First-principles data

## La-doped antipolar orthorhombic Pbca ZrO2 with 12.5% La on the cation sites and 3.12% charge-compensating O vacancies on the O sites, -2% biaxial strain relative to the polar phase's (111) plane, lowest-energy orientation for this phase, one Zr28La4O62 SQS cell
r2SCAN+rVV10 results
mean Bader charge of La: 2.15 e
mean Bader charge of Zr: 2.67 e
mean Bader charge of O: -1.35 e

## monoclinic (P21/c) Hf0.5Zr0.5O2 with La on 6.25% of the cation sites and H on 3.12% of the anion sites, stress-free, one quasi-random Hf15Zr15La2O62H2 cell
r2SCAN+rVV10 results
mean Bader charge of La: 2.12 e
mean Bader charge of Hf: 2.71 e
mean Bader charge of Zr: 2.67 e
mean Bader charge of O: -1.35 e
mean Bader charge of H: -0.62 e